Calculated properties

| crystal | space group | system | functional | result |
|---|---|---|---|---|
| Hf3Ge2 | P4/mbm | at 5 GPa | MS-PBEl | N(E) within ~0.2 eV of EF 0.678 states/eV per atom |
| orthorhombic AgAu2Ge2Ni3 | Amm2, no. 38 | - | DFT (PBEsol) | N(E) within ~0.2 eV of EF 0.521 states/eV per atom |
| tetragonal Ni2ReRh5 | I4/mmm, no. 139 | external pressure of 8 GPa | DFT (PBEsol) | N(E) within ~0.2 eV of EF 1.191 states/eV per atom; spin polarization near the Fermi level -5.59 %; largest local magnetic moment (spin contribution) 0.136 Bohr magnetons |
| trigonal ReS2Se2Sn | P-3m1, no. 164 | - | LDA (VWN) | N(E) within ~0.2 eV of EF 0.623 states/eV per atom; spin polarization near the Fermi level 44.72 %; largest local magnetic moment (spin contribution) 0.638 Bohr magnetons |